| compound | symmetry | case | theory | remark | result |
|---|---|---|---|---|---|
| a-InGaZnO4 (low density, 5.53 g/cc) | - | Ga atom (neighbours O at 1.83, 1.84 and 1.88 Å; H at 1.65 Å; nearest metal In at 3.02 Å; 1.65 Å from the defect) at an O vacancy holding one H (charge +1; as H on metal; the missing O was bonded to 2 In, 1 Ga and 1 Zn; nearest metals Ga at 1.8 Å, In at 2.2 Å, In at 2.6 Å, Zn at 3.6 Å and Zn at 3.7 Å) | DFT-r2SCAN | such values missed their lab check; a learned potential made the glass; includes a lasting rearrangement of the glass | ⁷¹Ga QCC (C_Q) 12.7 MHz; quadrupolar asymmetry parameter η_Q 0.77 |
| an adlayer of NH on Si-terminated NbSi2(10-12) | - | 1.53 nm² cell | rev-vdW-DF2 | the surface itself rearranges | WF at 16.3 per nm² 3.98 eV; mean atoms-in-molecules (Bader) net charge per adsorbate at 16.3 per square nanometre -1.41 e; WF at 17.6 per nm² 4.41 eV; mean atoms-in-molecules (Bader) net charge per adsorbate at 17.6 per square nanometre -1.40 e |
| gaseous MoI⁺ | - | cation of: molybdenum monoiodide | ωB97M-V//ωB97X-D3(BJ) | - | ground-state multiplicity 5 |
| Fe-doped polar orthorhombic HfO2 (Pca2₁) with Fe on 18.8% of cation sites and charge-compensating vacancies on 4.69% of O sites | - | σ = 0, single SQS configuration, Hf26Fe6O61 | DFT-HSE06 | not checked against measurements | average high-frequency dielectric constant ε_∞ 4.52 |
| cubic CoSi2 | Fm-3m, no. 225 | freestanding (110) thin film (t = 1.88 nm), 10 ML, T = 300 K, I ∥ [001] | DFT-r2SCAN | not checked against measurements | Sharvin conductance per unit width with E_F shifted by -0.2 eV 12.8 G₀/nm; Sharvin conductance per unit width with E_F shifted by -0.1 eV 11.9 G₀/nm; Sharvin conductance per unit width with E_F shifted by +0.1 eV 11.8 G₀/nm; Sharvin conductance per unit width with E_F shifted by +0.2 eV 12.5 G₀/nm |
| gas-phase dissociation PO(OMe) → P(OMe) + O | - | - | CCSD(T)//ωB97X-D3(BJ) | not checked against measurements | bond dissociation energy (BDE) at 0 K 7.12 eV |
| Si(001)-(2×1):H with one As atom immediately below the reaction site, which is itself not part of the H coverage | - | reaction Ge2H6(g) → GeH3* + GeH3* (dissociative adsorption) at the two atoms of one dimer (bare Si and bare Si), 2.36 nm² supercell | HSE06-D3(BJ)//r2SCAN+rVV10 | r2SCAN+rVV10 missed its lab check on barriers; its electronic state is in doubt | reverse barrier 2.08 eV |
| amorphous HfO2 with 6.7 F per nm² | - | reaction HfH* + F* + SiH4(g) → HfH2* + SiH3F(g) at a top Hf atom (originally bonded to 5 F and 1 O), 1.19 nm² cell | r2SCAN+rVV10 | not checked against measurements; one patch of a glass that a learned potential made; the surface is metastable, as it has a lower form | reaction energy for uptake of the ligand 0.95 eV |
| the aqueous conversion of [Ce(C2H3O2)(OH)(H2O)5]⁺ (distorted dodecahedral, doublet, ligand bound by 2 carboxyl O) to [Ce(C2H3O2)(OH)(H2O)3]⁺ (pentagonal pyramidal, doublet, ligand bound by 2 carboxyl O) | - | balanced by liquid water; ligand, in any protonation state: acetate | r2SCAN-D4/SMD//B3LYP-D4 with no outer waters | not checked against measurements; Ce's f orbital was held fixed, which can move it by several kJ/mol | ΔG⦵ at 25 °C 2.1 kJ/mol |
| Lu atom adsorbed on the Al/Lu-terminated (111) surface of L1_2 Al3Lu | - | ideal bulk-truncated surface | RPBE + transition-state theory with r2SCAN vibrations | the same calculation in r2SCAN missed its lab check on pure metals' adatoms; this ideal face wouldn't be stable in equilibrium | log10 D of the defect itself, not weighted by its concentration, in cm²/s at 300 °C -6.0; log10 of the surface diffusion coefficient for mass transport times layer thickness, δD_s in cm³/s, at 100 °C for the stoichiometric crystal -32.6; log10 of the surface diffusion coefficient for mass transport times layer thickness, δD_s in cm³/s, at 300 °C for the stoichiometric crystal -24.6; log10 of the surface diffusion coefficient for mass transport times layer thickness, δD_s in cm³/s, at 400 °C for the stoichiometric crystal -22.4 |
| the aqueous cleavage of the Si-Si bond of Si(SiH3)2(OH)-SiH3 (a cluster model of silicon) by water | - | 2 further explicit waters, in pure water, direct path with no adduct | r2SCAN-D4/SMD//B3LYP-D4 | this method missed its lab check | largest free energy barrier at 25 °C measured from the reactants or any preceding minimum 111.7 kJ/mol; log10 of the per-bond transition state theory rate in s⁻¹ at 25 °C in pure H2O -6.8 |
| Si3N4 with an amorphous structure | - | reaction Si-N + NH3 → Si-NH2 + H-N of one molecule with one Si-N bond, scission of a representative 1.84 Å bond, with 4 N around the attacked silicon and 3 Si around the leaving nitrogen, whose other bonds lie 102° and 118° from it | r2SCAN+rVV10 | barely checked against measurements; a learned potential made the glass; other bonds change too; probably about 0.2 eV too low, to judge by coupled cluster on molecules; the highest of 2 saddles; a higher saddle may lie on the way | reaction barrier measured from the free molecule and the empty glass 2.32 eV |